First-principles data

Within r2SCAN meta-GGA, monoclinic Li$_4$ZrCO$_6$ in C2 is found to have a mean distance from the Zr site to its 3 nearest neighbours of 1.953 Å.